DFT results

ordered WS1.25Se0.75 [P3m1, trigonal] (-1% biaxial strain in the (0001) plane) was studied in PET-MAD-S 1.6+D3(BJ) (machine-learned potential), where its strain-induced change in total energy equals 3.441 meV per atom and its average in-plane stress (tensile positive) equals -2.937 GPa. InGa4AlN6 [Cm] (-2% biaxial strain in the (010) plane) was studied in GFN1-xTB (tight binding), where its strain-induced change in total energy equals 6.304 meV per atom and its average in-plane stress (tensile positive) equals -3.787 GPa. Within PET-OMAD-S (machine-learned potential), ordered Sn0.25Ge0.625Si0.125 [I-42m, tetragonal] (+2% biaxial strain in the (001) plane, other dimensions held) is found to have a strain-induced change in total energy of 7.819 meV per atom and an average in-plane stress (tensile positive) of 2.370 GPa. Within DFT-PBE, ordered Ga0.75Al0.25P0.75As0.25 [Amm2, orthorhombic] (+2.4% uniaxial strain along [100], other dimensions held) is found to have a strain-induced change in total energy of 5.219 meV per atom and an applied uniaxial stress (σ > 0 for tension) of 3.261 GPa. Within PET-OMAD-S+D3(BJ) (machine-learned potential), PSN [Amm2, orthorhombic] (+0.5% uniaxial strain along [100]) is found to have a strain-induced change in total energy of 0.206 meV per atom and an applied uniaxial stress (σ > 0 for tension) of 0.967 GPa. Within rev-vdW-DF2, rhombohedral graphite (carbon) [R-3m, rhombohedral] (-0.75% biaxial strain in the (0001) plane) is found to have a strain-induced change in total energy of 4.007 meV per atom and an average in-plane stress (tensile positive) of -9.702 GPa. VNbTiN3 [P3m1, trigonal] (+0.8% biaxial strain in the (11-20) plane) was studied in CHGNet 0.3.0 (machine-learned potential), where its strain-induced change in total energy equals 1.532 meV per atom and its average in-plane stress (tensile positive) equals 3.229 GPa. Zn2CdS3 [P3m1, trigonal] (+2.4% biaxial strain in the (0001) plane) was studied in PET-MAD-S 1.6 (machine-learned potential), where its strain-induced change in total energy equals 8.896 meV per atom and its average in-plane stress (tensile positive) equals 2.732 GPa. Within PET-OMat-S (machine-learned potential), Sr5Si3 [I4/mcm, tetragonal] (+1% biaxial strain in the (001) plane) is found to have a strain-induced change in total energy of 1.032 meV per atom and an average in-plane stress (tensile positive) of 0.535 GPa. NaLiSbNbS6 [R3] (+4.5% uniaxial strain along [0001]) was studied in DFT-PBE, where its strain-induced change in total energy equals 3.479 meV per atom and its applied uniaxial stress (σ > 0 for tension) equals 1.012 GPa. SnSi6Ge7 [R3, rhombohedral] (-1.6% biaxial strain in the (0001) plane) was studied in DFT-PBEsol (remark: doubtful), where its strain-induced change in total energy equals 6.840 meV per atom. Ni2CoGeSi2 [Pm, monoclinic] (-1.5% biaxial strain in the (001) plane) was studied in PET-OMat-S (machine-learned potential), where its strain-induced change in total energy equals 3.242 meV per atom and its average in-plane stress (tensile positive) equals -2.936 GPa.